Simulation summary

nitrogen oxychloride [P21/c, No. 14]; rVV10; distance from nitrogen to the closest atom in its first coordination shell: 1.119 angstrom; longest N bond length in the first coordination shell: 1.119 angstrom